First-principles data

the fourth transition state in the aqueous cleavage of the Si-O bond of Si(OSiH3)F2-OSiH3 (a cluster model of SiO2) by acid hydrolysis with H3O⁺, 3 further explicit waters, etchant at 1 mol/L, associative path; at this point: Si-O breaks by B3LYP-D4/C-PCM => Si-O distance (bond to the leaving group) 2.258 Å, magnitude of the imaginary frequency 152 cm-1
first transition state in the aqueous cleavage of the Si-O bond of Si(OSiH3)2F-OSiH3 (a cluster model of SiO2) by acid hydrolysis with H3O⁺, 3 further explicit waters, etchant at 1 mol/L, associative path; at this point: Si-O forms by B3LYP-D4/C-PCM => Si-O distance (bond to the leaving group) 1.621 Å, magnitude of the imaginary frequency 97 cm-1, Si-O distance (forming bond) 2.264 Å, angle between the forming bond and the bond to the leaving group 80 degrees